First-principles data

monoclinic AgNCO [No. 11], 2D sheet, 1 layer thick
functional: r²SCAN+D3(BJ)
electron affinity (EA): 4.07 eV

orthorhombic Ga5NAs4 (100) [No. 44], film 5.8 angstroms in thickness
functional: HSE06 hybrid DFT
electron affinity (EA): 4.37 eV

tetragonal GeSi4 (001) [No. 141], 6.8-Å-thick slab passivated with hydrogen
functional: HSE06 hybrid DFT
electron affinity (EA): 3.30 eV

Al2Si2O7 [P21/c], (010) surface, 4.7 Å film
functional: MS0
electron affinity (EA): 3.03 eV